[HSE06 on r2SCAN geometries] amorphous InGaZnO4 quenched at 3 K/ps, Zn atom (bonded to 4 O; 3.19 Å from the defect) at interstitial H (charge +1; as a hydroxyl; nearest metals Ga at 2.3 Å, In at 2.5 Å, In at 2.8 Å, In at 3.1 Å and Zn at 3.2 Å) (remark: such values missed their lab check; a learned potential made the glass): ⁶⁷Zn quadrupole coupling constant (C_Q) = -32.5 MHz